splitting of CH3CO* into co-products CH3* and CO* on the (0001) face of cobalt; harmonic transition-state theory on r2SCAN+rVV10//rev-vdW-DF2 (remark: the same calculation in rev-vdW-DF2 missed its lab check on barriers); log10 of the forward rate constant in s⁻¹ (200 °C): 4.5; log10 of the forward rate constant in s⁻¹ (300 °C): 6.1; log10 of the forward rate constant in s⁻¹ (400 °C): 7.3; log10 of the backward rate constant in s⁻¹ (300 °C, per site at unit coverages): 0.5